Computed values

Mn-Ni compound Mn3Ni (space group P63/mmc, hexagonal) / r²SCAN / volume 13 Å³ per atom
α-Ti2O3 / HSE / net moment 0.0 μB per atom